Computed values

Formula	Space group	System	Theory	Result
(110) face-centered cubic Pd surface	-	5.5 Å thick	DFT (PBEsol)	density of states within about 0.2 eV of the Fermi energy 2.238 states/eV per atom
tetragonal copper oxide (CuO)	P4$_2$/mmc	-	DFT (PBEsol)	density of states within about 0.4 eV of the Fermi energy 0.569 states/eV per atom